With r²SCAN on r²SCAN+rVV10 geometries, we obtain for a surface Ir atom (bonded to 9 Ir, and to C of the adsorbate; 0.1 Å above the adsorbate-free surface's top heavy atom; one of 3 alike) beside intact adsorbed Pt(MeCp)Me3 on clean Ir(111) surface (adsorbed at an areal density of 0.98/nm²) a ground-state partial charge on Ir from Bader analysis of 0.04 e, a Bader charge on Ir in the core-hole state, including the charge of the hole of -0.13 e and a range of initial-state Ir 4f7/2 core-level shifts among like atoms (max − min) of 0.07 eV.
With r²SCAN+rVV10, we obtain for one Ir atom on free-standing monolayer h-BN with a divacancy (where it lands) a Bader charge of Ir of 0.20 e, a Hirshfeld atomic spin moment, Ir of 0.64 μ_B, a total magnetic moment of 1 μ_B, a shortest Ir-N distance of 1.97 Å and a shortest Ir-B distance of 2.09 Å.